{"formula": "orthorhombic In2Se (indium(I) selenide)", "sg": "Cmcm", "case": "(001) surface, film thickness 9.0 Å", "xc": "DFT-LDA", "N(E) within ~0.2 eV of E_F [states/eV per atom]": 0.336}
{"formula": "Si3Ge2Sn", "sg": "Cm", "xc": "DFT (PBEsol)", "calculated HOMO-LUMO gap [eV]": 0.120}
{"formula": "monoclinic RbO2F2", "sg": "C2/m", "xc": "OFR2", "remark": "doubtful: it includes the strain energy of another functional's geometry", "formation energy from the elements [eV/atom]": -1.02}
{"formula": "tetragonal Cs4TlCl5", "sg": "I4", "xc": "DFT (PBEsol)", "calculated band gap [eV]": 4.17}
{"formula": "KAlSiO4", "sg": "I-4", "case": "neutral Si interstitial, 28-atom cell", "xc": "r2SCAN meta-GGA", "largest displacement magnitude among host-lattice atoms [Å]": 0.449}
{"formula": "rhombohedral Cu3NbS3Se", "sg": "R3m", "case": "Mg at the Cu position, 1 out of 12", "xc": "r2SCAN+rVV10", "net μ_spin per cell [μ_B]": 1, "maximum atom-resolved spin moment [μ_B]": 0.278}
{"formula": "CaY2In9", "sg": "P4/mmm", "case": "Ag substituting for In (site 1 of 4), 1 in 18", "xc": "r2SCAN-L", "N(E) within ~0.4 eV of E_F [states/eV per atom]": 0.428}
{"formula": "Hf2PtS2Se4", "sg": "Cm", "xc": "r2SCAN+D3(BJ)", "average distance from Se to its 3 nearest neighbors [Å]": 2.619}
{"formula": "orthorhombic Pt4NiGa", "sg": "Cmmm", "case": "(100) surface, film thickness 7.8 Å", "xc": "PET-OMat-S (machine-learned potential)", "surface energy γ [J m-2]": 1.79}
{"formula": "monoclinic Mg2HfO4", "sg": "C2/m", "case": "(100) surface, film thickness 21.1 Å", "xc": "SevenNet-0 (machine-learned potential)", "surface energy γ [J m-2]": 0.65}
{"formula": "cubic IrIn2", "sg": "Fm-3m", "case": "(110) surface, film thickness 8.9 Å", "xc": "HSE06 hybrid DFT", "work function φ [eV]": 4.29}
{"formula": "rhombohedral CsLi2BiBr6", "sg": "R-3", "case": "(11-20) surface, film thickness 10.4 Å", "xc": "HISS", "calculated band gap [eV]": 4.14}
{"formula": "Ti2GaC", "sg": "R-3m", "case": "neutral Ti-on-Ga antisite, 28-atom cell, from the pure elements", "xc": "HSE06 hybrid DFT", "remark": "doubtful: it includes the strain energy of another functional's geometry", "formation energy [eV]": 1.87}
{"formula": "tetragonal AgAlSiS4", "sg": "I-4", "xc": "r2SCAN meta-GGA", "a [Å]": 5.719, "unit-cell parameter c [Å]": 9.433}
{"formula": "trigonal CsScMnBr6", "sg": "P312", "case": "(11-20) surface, film thickness 13.6 Å", "xc": "r2SCAN meta-GGA", "electron affinity (EA) [eV]": 3.76}
{"formula": "monoclinic La2TaNbO8", "sg": "C2", "case": "neutral O vacancy (site 2 of 4), 24-site supercell", "xc": "HSE06 hybrid DFT", "calculated widest gap in the density of states around E_F [eV]": 3.152, "calculated HOMO-LUMO gap [eV]": 1.942}